We ran RPBE on substitutional C on Si sites at the (113) twin boundary of C54-TiSi$_2$ (area per solute 0.72 nm², axis convention a < b < c) (remark: not checked against measurements; the solute relaxes over 1 Å off that site) and found that its minimum segregation energy over all sites, relative to a substitutional site in bulk TiSi$_2$ (negative if bound) is -1.64 eV.